Calculated properties

N12 run on Ga6ZnMg5 (No. 71), (001) facet, 6.3 Å film finished: mean density of states in a window of roughly ±0.2 eV centred on EF = 0.492 states/eV per atom
HSE12s run on Ba2AuCu (Fm-3m), (110) surface, 11.0 Å film (remark: doubtful) finished: mean density of states in a window of roughly ±0.2 eV centred on EF = 0.894 states/eV per atom
DFT-r2SCAN run on Ga5Co2La (No. 71), (100) facet, 7.9 Å film finished: mean density of states in a window of roughly ±0.2 eV centred on EF = 0.737 states/eV per atom
BLYP run on SrCa2Zn3 (P4/mmm) finished: mean density of states in a window of roughly ±0.2 eV centred on EF = 0.691 states/eV per atom
DFT-r2SCAN run on Sn6Au2NiPd (No. 14), (010) facet, 12.8 Å film finished: mean density of states in a window of roughly ±0.2 eV centred on EF = 0.389 states/eV per atom
AM05 run on Cu6Y2Ca (No. 191) finished: mean density of states in a window of roughly ±0.2 eV centred on EF = 0.540 states/eV per atom
TM run on NiSc (No. 221), (110) facet, 13.3 Å film finished: mean density of states in a window of roughly ±0.2 eV centred on EF = 0.734 states/eV per atom
DFT-HSE06 run on LaYAuZn (P4mm), (110) surface, 5.1 Å film (remark: doubtful) finished: mean density of states in a window of roughly ±0.2 eV centred on EF = 0.852 states/eV per atom